## HfO6Sr2Ti (Amm2, #38), +1.2% uniaxial deformation along [100]
DFT (r2SCAN) results
remark: doubtful
hole mass (harmonic mean over directions): 1.466 m_e